DFT results

* CsRb2I3 (P-3m1): HSE06 density 3.496 g/cm³, mean distance to the nearest neighbour 3.762 Å, lattice constant a 5.348 Å, lattice constant c 13.13 Å, mean distance from the Rb site to its 6 nearest neighbours 3.740 Å
* Cd1 S2 Sn1 (C2, No. 5): PBEsol density 5.182 g/cm³, lattice constant a 6.705 Å, β of the conventional cell 104.7 °, mean distance from the Cd site to its 4 nearest neighbours 2.573 Å
* Cu1 Rh2 (P$\bar{3}$m1, No. 164): r²SCAN density 11.35 g/cm³, mean distance to the nearest neighbour 2.620 Å, lattice constant a 2.663 Å, lattice constant c 6.419 Å, mean distance from the Cu site to its 12 nearest neighbours 2.641 Å
* Mg1 Te2 Zn1 (P$\bar{4}$m2, No. 115), 4 + 4 superlattice: r²SCAN density 4.606 g/cm³, mean distance to the nearest neighbour 2.717 Å, lattice constant a 4.431 Å, lattice constant c 25.34 Å, mean distance from Zn to its 4 nearest neighbours 2.668 Å, mean distance from Mg to its 4 nearest neighbours 2.780 Å
* C5 Nb2 Ti1 W2 (P3m1, No. 156): r²SCAN density 10.07 g/cm³, mean distance to the nearest neighbour 2.197 Å, lattice constant a 2.986 Å, lattice constant c 14.13 Å, mean distance from the Ti site to its 6 nearest neighbours 2.218 Å
* Ag2 Au1 Cu5 (Cmmm, No. 65): r²SCAN density 11.03 g/cm³, mean distance to the nearest neighbour 2.636 Å, lattice constant a 7.473 Å, lattice constant b 7.709 Å, lattice constant c 3.818 Å, mean distance from Au to its 12 nearest neighbours 2.715 Å
* Pt1 Zr2 (Immm, No. 71): r²SCAN density 10.48 g/cm³, mean distance to the nearest neighbour 2.893 Å, lattice constant a 3.369 Å, lattice constant b 3.374 Å, lattice constant c 10.52 Å, mean distance from the Pt site to its 12 nearest neighbours 3.052 Å
* ZnMg (R-3m): r²SCAN density 4.040 g/cm³, mean distance to the nearest neighbour 2.755 Å, lattice constant a 3.059 Å, lattice constant c 27.29 Å, mean distance from the Mg site to its 12 nearest neighbours 3.035 Å